When RbBr$_3$ (rubidium bromide) [No. 140] is calculated with r²SCAN, the computed band gap is 2.3 eV.